| crystal | case | theory | remark | Bader atomic charge of Ni at the migration starting point [e] | M_tot (initial state of migration) [μ_B] | shortest interatomic distance to Ni in the initial state of migration [angstrom] | strain energy of the amorphous host at the initial state of the hop [eV] |
|---|---|---|---|---|---|---|---|
| an extra Ni atom in amorphous ZnSnO3 | charge +2, mean over cells | r2SCAN meta-GGA | a learned potential made the glass | 1.27 | 2 | 1.96 | 2.62 |